Simulation summary

We ran CAM-B3LYP on As substituting for Se (site 1 of 3) in La3AgSiSe7 [P63] (1 in 28) and found that its computed occupied-unoccupied gap is 3.591 eV, its total magnetization of the cell is 1 μB and its maximum local spin moment is 0.342 μB.